compound & case & functional & ionisation energy [eV] \\
\hline
ordered BiOCl0.5Br0.5 & 2D slab & r2SCAN & 7.6 \\